First-principles data

## SiO<sub>2</sub>(101) (α-cristobalite, single SiOH: 4.9 nm⁻²), Al atom (in AlCl3; bonded to 3 Cl, and to O of the surface; one of 2 alike) of reacted Al2Cl6 (split into 2 × AlCl3 (on O)), adsorption density 0.61 nm⁻²
HSE06 ΔSCF on r²SCAN+rVV10 geometries results
remark: not checked against measurements; other products may be lower
shift in Al 2p3/2 core ionisation energy relative to aluminum attached to 4 Cl in Al<sub>2</sub>Cl<sub>6</sub> gas: -1.85 eV

## CuAl<sub>2</sub> (I4/mcm), Rh<sub>Cu</sub>, rich limits from the elemental reference phases or the onset of spontaneous vacancy formation, neglecting secondary compound phases
DFT (r2SCAN) results
remark: not checked against measurements
E<sub>sol</sub>(Rh), Cu-rich, μ_Rh = E<sub>bulk</sub>(Rh): -1.64 eV
E<sub>sol</sub>(Rh), Al-rich, μ_Rh = E<sub>bulk</sub>(Rh): -2.13 eV

## t-HfO<sub>2</sub> (space group P42/nmc) with 50% Zr placed in adjacent cation planes in turn, the planes perpendicular to b of the polar phase, variable-cell relaxation to zero stress, Hf<sub>16</sub>Zr<sub>16</sub>O<sub>64</sub> supercell
r²SCAN+rVV10 results
effective coordination number of Zr: 6.7
mean Zr bond length: 2.155 Å
effective coordination number of Hf: 6.6
mean Hf bond length: 2.140 Å
effective coordination number of O: 3.3
mean O bond length: 2.148 Å

## Si(nPr)(OMe)3 adsorbed on β-Si3N4(0001) with 6.0 F and 6.0 NH per nm², intact molecule, surface coverage 0.67 nm^-2
rev-vdW-DF2//r²SCAN+rVV10 results
remark: not checked against measurements
E<sub>slab</sub>+ads − E<sub>slab</sub> − E<sub>ads</sub>,free: -0.70 eV

## amorphous phase of In-Ga-Zn-O with 3:1:1 cation stoichiometry, In atom (neighbours O at 2.04, 2.11, 2.12, 2.13 and 2.46 Å; nearest metal In at 3.33 Å; 2.45 Å from the defect) at an O vacancy (charge +1; the missing O was bonded to 2 In, 1 Ga and 1 Zn; nearest metals Ga at 1.9 Å, In at 2.4 Å, In at 2.5 Å, Zn at 2.5 Å and In at 3.6 Å)
DFT (r2SCAN) results
remark: not checked against measurements; a learned potential made the glass; it may ionize in a larger cell; this method's Ga and In couplings were 30 to 70% too small in two measured radicals; the isotropic part lacks core polarization; this form is never the stable one in HSE06
A<sub>iso</sub>(¹¹⁵In): 193 MHz
smallest-magnitude principal value of the ¹¹⁵In hyperfine tensor: 192 MHz
A<sub>mid</sub>(¹¹⁵In) (hyperfine principal value of intermediate magnitude): 192 MHz
¹¹⁵In hyperfine coupling tensor principal component (largest in magnitude): 197 MHz

## surface reaction CCHCCHO(ads) + O(ads) → CCHCCO(ads) + OH(ads) on Ru(10-11)
r²SCAN+rVV10//rev-vdW-DF2 results
remark: not checked against measurements
energy change of the surface reaction, each species adsorbed on its own: 0.46 eV

## RuP (Pnma)
RPBE//rev-vdW-DF2 results
remark: has imaginary modes; only collinear orders in a small cell were searched
net magnetic moment per f.u.: 0.00 Bohr magnetons
largest atom-resolved magnetic moment: 0.12 Bohr magnetons

## α-BeO, Mg<sub>i</sub>, chemical potentials referenced to the elemental phases
rev-vdW-DF2 with HSE06 band edges results
remark: a lower state may be missing; not checked against measurements
midgap formation energy: 6.29 eV
preferred defect charge q with the electron chemical potential at mid-gap: 2 e

## SnH<sub>2</sub>(SiH<sub>3</sub>) + H⁻ channel of DEA to gaseous SnH<sub>3</sub>(SiH<sub>3</sub>)
PBE0-D3(BJ)//ωB97X-D3(BJ) results
remark: not checked against measurements
thermodynamic threshold energy at 0 K: 2.44 eV

## CdTe (F-43m), decohesion between adjacent (110) planes, cleavage across an interplanar gap of 2.32 Å, exposing Cd and Te atoms on each side
DFT (r2SCAN) results
surface broken bond density D<sub>b</sub>: 6.6 per nm²
longitudinal modulus along the plane normal: 63 GPa

## pair of neutral Sc and Pb atoms in vacuum, lowest electronic state found, positive when Pb carries the partial positive charge
scalar-relativistic r²SCAN results
net electric dipole at a pair distance of 2.2 Å: -3.87 D
net electric dipole at a pair distance of 2.4 Å: -2.72 D
net electric dipole at a pair distance of 2.6 Å: -2.91 D

## AlN(10-10) with each surface Al terminated by one F and each surface N by one H, etch step *NH + HF(g) → F (on 1 Al) + *NH-H (HF splitting its H-F bond), 0.93 nm² supercell
transition-state theory on r²SCAN+rVV10 results
remark: not checked against measurements
base-10 logarithm of the reaction rate in s⁻¹ per unoccupied site, starting from the gaseous reactant at 1 Torr and 25 °C: -16.3
base-10 logarithm of the reaction rate in s⁻¹ per unoccupied site, starting from the gaseous reactant at 1 Torr and 250 °C: -8.4
base-10 logarithm of the reaction rate in s⁻¹ per unoccupied site, starting from the gaseous reactant at 1 Torr and 600 °C: -4.1
log₁₀[k(25 °C)/s⁻¹] for reaction from the adsorbed complex: -15.5
log₁₀[k(250 °C)/s⁻¹] for reaction from the adsorbed complex: -3.9
log₁₀[k(600 °C)/s⁻¹] for reaction from the adsorbed complex: 2.3

## H interstitial in amorphous In-Ga-Zn-O (In:Ga:Zn = 2:1:3), simulation cell of 162 atoms, sample ID 7
hybrid DFT (HSE06) results
remark: a learned potential made the glass; not checked against measurements; the RPA puts such levels lower in energy
position of the (+1/-1) defect level below the bottom of the conduction band (energetically most favourable site for each charge, hydride centres only at -1): -0.90 eV
thermodynamic (+1/-1) level measured downwards from the conduction band minimum, with the site optimized separately for each charge state: -0.18 eV

## initially bare Mo(110), after adsorbing 4.8 H per nm², reaction H(g) → H(surface), 0.84 nm² cell
RPBE//r²SCAN+rVV10 results
remark: r2SCAN+rVV10 missed its lab check
integral reaction energy at this coverage, averaged from zero coverage: -2.88 eV

## amorphous InGaZnO4 (cooled at 3 K/ps), O atom (bonded to 2 In and 1 Ga at 1.85 to 2.20 Å), defect-free, quenched sample 4
DFT (r2SCAN) results
remark: such values missed their lab check; a learned potential made the glass
nuclear quadrupole coupling constant C_Q of ¹⁷O: 5.29 MHz
EFG tensor asymmetry: 0.03

## BH<sub>3</sub> adsorbed on hydroxylated α-Al<sub>2</sub>O<sub>3</sub>(0001) with 15.3 × 10¹⁴ bridging OH per cm², intact molecule, surface coverage 0.73 nm^-2
r²SCAN+rVV10 results
shortest bond length between an B atom of the adsorbate and an O atom of the surface: 1.58 Å
largest Δd(B-H) on adsorption: 0.030 Å

## F-terminated bixbyite In<sub>2</sub>O<sub>3</sub>(111) (3.4 F nm⁻²), reaction In* + 3 F* + 3 CH3OH(g) → In vacancy + In(OCH3)3(g) + 3 HF(g) at a top In atom (originally bonded to 3 O and 3 F), surface unit cell of 1.78 nm²
rev-vdW-DF2//r²SCAN+rVV10 results
remark: r2SCAN+rVV10 missed its lab check on which materials etch
ΔE<sub>overall</sub> per atom removed: 6.47 eV

## t-phase HfO<sub>2</sub> (P42/nmc) with 18.8% Cr (cation-site basis) and 4.69% compensating O vacancies (O-site basis), 0 GPa, Hf<sub>26</sub>Cr<sub>6</sub>O<sub>61</sub> quasirandom supercell, single configuration
r²SCAN+rVV10 results
remark: the tetragonal cell is distorted, and is tetragonal only on average
Bader charge of Cr (average): 1.87 e
Bader charge of Hf (average): 2.72 e
Bader charge of O (average): -1.34 e

## gaseous SiF2(NMe2), name: (dimethylamido)difluorosilicon
ωB97M-V//ωB97X-D3(BJ) results
Si 3s component of the MO emptied upon vertical ionization: 29 %
Si 3p component of the MO emptied upon vertical ionization: 26 %
N 2p component of the MO emptied upon vertical ionization: 21 %
F 2p component of the MO emptied upon vertical ionization: 10 %
H 1s component of the MO emptied upon vertical ionization: 4 %
ionized-orbital character not attributable to occupied free-atom shells (vertical ionization): 5 %

## Si(110):H (1 H per top Si), etch step (*Si)(*SiH)SiCl2 → the surface without it + SiCl2(g) (SiCl2 leaving; once the site has reacted with 1 HCl), 1.25 nm² supercell
HSE06-D3(BJ)//r²SCAN+rVV10 with a ωB97M-V cluster correction results
remark: r2SCAN+rVV10 missed its lab check on barriers
reaction barrier height: 1.98 eV
reverse activation barrier with respect to the adsorbed final state: 0.98 eV

## cation-codoped polar orthorhombic ZrO<sub>2</sub> containing Ga (3.12% of cation sites) and Ta (3.12% of cation sites), unstressed, one Zr<sub>30</sub>GaTaO<sub>64</sub> special quasi-random structure, single-domain, long axis labelled 1, positive 3 along the polarization relative to the fluorite parent phase
DFT (r2SCAN) results
remark: not checked against measurements
stiffness coefficient C44: 82 GPa
stiffness coefficient C55: 77 GPa
stiffness coefficient C66: 113 GPa

## IrBr3 (C2/m)
rev-vdW-DF2 results
remark: not checked against measurements; has imaginary modes
E<sub>f</sub> (from solid Ir and Br₂ gas): -0.50 eV/atom

## HfO<sub>2</sub> (polar orthorhombic Pca2₁) doped with Sc on 12.5% of the cation sublattice and charge-balanced by vacancies on 3.12% of O sites, (111) film, +2% epitaxial strain, one Hf<sub>28</sub>Sc<sub>4</sub>O<sub>62</sub> SQS supercell
r²SCAN+rVV10 results
crystal density: 9.480 g/cm^3
effective polar optical phonon frequency: 284 cm-1

## the gas-phase ion-pair formation e⁻ + InCl3(CO) → InCl3⁻ + CO⁺ + e⁻
r²SCAN-D4//ωB97X-D3(BJ) results
remark: not checked against measurements
thermodynamic threshold energy at 0 K: 11.67 eV

## SiH<sub>3</sub>N(CH<sub>3</sub>)<sub>2</sub> + Al(CH<sub>3</sub>)<sub>3</sub> → SiH<sub>2</sub>(CH<sub>3</sub>)(N(CH<sub>3</sub>)<sub>2</sub>) + AlH(CH<sub>3</sub>)<sub>2</sub> (ligand exchange, gas phase)
transition-state theory with Eckart tunneling on PBE0-D3(BJ)//ωB97X-D3(BJ) results
remark: not checked against measurements
log10 rate constant (cm3 molecule-1 s-1, 100 °C, high-P limit): -21.9
log10 rate constant (cm3 molecule-1 s-1, 200 °C, high-P limit): -20.6
log10 rate constant (cm3 molecule-1 s-1, 300 °C, high-P limit): -19.8
log10 rate constant (cm3 molecule-1 s-1, 400 °C, high-P limit): -19.1

## AlN, layered hexagonal, buckling suppressed by constraint, cation-site dopants Ca (25%) and Ti (25%), 0 GPa, Al<sub>24</sub>Ca<sub>12</sub>Ti<sub>12</sub>N<sub>48</sub> quasirandom supercell, single configuration
HSE06 on r²SCAN+rVV10 geometries results
remark: not checked against measurements
energy relative to the wurtzite phase: 145.2 meV per formula unit

## RuAl(110) (clean surface), surface Ru atom (bonded to 6 Al and 4 Ru, and to C of the adsorbate; 0.1 Å above the adsorbate-free surface's top heavy atom; one of 2 alike) beside reacted ZnMe2 (split into CH3Zn (on Ru) and CH3 (on Al and Ru)), adsorption density 1.00 nm⁻²
RPBE ΔSCF on r²SCAN+rVV10 geometries results
remark: its lab check passed, but had no case like this; other products may be lower
XPS chemical shift of Ru 3d5/2 from the substrate component: 0.09 eV

## surface reaction Al(CH<sub>3</sub>CH(CH<sub>2</sub>)CH<sub>3</sub>)F(ads) → AlF(ads) + CH<sub>3</sub>CH(CH<sub>2</sub>)CH<sub>3</sub>(ads) on RhAl(110) with Al/Rh termination
harmonic transition-state theory on rev-vdW-DF2 results
remark: this method missed its lab check on barriers
log10 of the forward rate constant in s⁻¹ at 200 °C: 7.5
log10 of the forward rate constant in s⁻¹ at 300 °C: 8.4
log10 of the forward rate constant in s⁻¹ at 400 °C: 9.0
log10 of the reverse rate constant in s⁻¹ at 300 °C, per site at unit coverages: 8.9

## an isolated pair of neutral Br atoms, lowest electronic state found, relative to the separate atoms
scalar-relativistic MP2 results
remark: not checked against measurements
energy relative to the separated atoms at R = 0.6 Å: 1098.5 eV
energy relative to the separated atoms at R = 0.7 Å: 614.0 eV
energy relative to the separated atoms at R = 0.8 Å: 368.0 eV
energy relative to the separated atoms at R = 0.9 Å: 233.6 eV
energy relative to the separated atoms at R = 1 Å: 153.2 eV
energy relative to the separated atoms at R = 1.1 Å: 101.3 eV

## C-type Y<sub>2</sub>O<sub>3</sub>, Ge<sub>Y</sub>, charge +1, on the Y site with 6 O at 2.25 to 2.33 Å, atom: O with 3 Y at 2.16 to 2.18 Å and 1 Ge at 2.79 Å, 2.8 Å from the defect
HSE06 ΔSCF on r²SCAN geometries results
remark: such values missed their lab check
E<sub>B</sub>(O 1s) − E<sub>B</sub>(O 1s, perfect crystal): -0.26 eV

## β-Ga2O3 (C2/m), Te on O's site, charge 0, on the O site with 3 Ga at 1.84 to 1.94 Å, atom: O with 4 Ga at 1.87 to 2.13 Å, 4.3 Å from the defect
HSE06 ΔSCF on r²SCAN geometries results
remark: such values missed their lab check
O 1s binding energy shift with respect to the corresponding site in the pristine bulk: 0.24 eV
O 1s core-level shift with respect to the site-averaged pristine bulk value: 0.34 eV

## N_O in amorphous In-Ga oxide (In:Ga = 1:5), at an O position whose bonds measured 1.83 and 1.85 Å to Ga and 2.13 Å to In before the defect was introduced
HISS results
remark: a learned potential made the glass; not checked against measurements, and a related check on crystals missed; a single hole may be bound too weakly; one site in one model
trap depth E<sub>c</sub> − E<sub>t</sub> (+/0): 2.51 eV
trap depth E<sub>c</sub> − E<sub>t</sub> (0/-): 1.35 eV
trap level E<sub>t</sub> − E<sub>v</sub> (+/0): 1.76 eV
trap level E<sub>t</sub> − E<sub>v</sub> (0/-): 2.92 eV